compound  space group  system  functional  remark  result
monoclinic Ba2BiNbO6  No. 12  (010) facet, 12.0-Å-thick slab  LDA  doubtful: it includes the strain energy of another functional's geometry  γ_surf 0.99 J/m^2
monoclinic GdRuO4  No. 14  (001) facet, 10.8-Å-thick slab  GGA-PBEsol  not the ground state; doubtful  average DOS within approximately ±0.2 eV of the Fermi level 0.330 states/eV per atom; near-EF spin polarization 5.11 %; largest atomic spin magnetic moment 6.843 μ_B
Cu6Zn  R-3  (10-11) surface, 8.5 Å film  LDA  doubtful: it includes the strain energy of another functional's geometry  γ_surf 2.06 J/m^2
monoclinic TiSnSe4  No. 13  -  HSE06+D3  -  cell length a 6.261 Å; length of lattice vector b 7.479 Å; lattice constant c 6.352 Å; theoretical density 5.386 g/cm3; avg. NN distance rNN 2.565 Å; β (conventional cell) 90.69 °